HSE06 gives the niobium vanadium oxide Nb3VO10 [P1, #1] a max. Γ phonon freq. (computed cell) of 1058 1/cm and an energy of mixing ΔE_mix (reference states: V2O5 and Nb2O5, both in space group Cc) of -13.11 meV per atom.
PET-OMAD-S (machine-learned potential) predicts that NaKS [F-43m] (remark: without LO-TO splitting) has a highest optical phonon frequency at Γ of 192 1/cm.
r2SCAN predicts that ordered Cd0.5Zn0.5Se [Pmc21, #26] has a ΔH_f of -0.8 eV per atom.
SevenNet-0 (machine-learned potential) gives Ta4CO [C2/m] (remark: without LO-TO splitting) a highest optical phonon frequency at Γ of 613 1/cm.